We ran PBEsol on Ti3GeN [Cmcm] and found that its elastic Debye temperature is 597.7 K.
We ran r2SCAN on Li2TaNbO4 [P-6m2] (1 + 1 superlattice) and found that its formation energy is -2.65 eV per atom.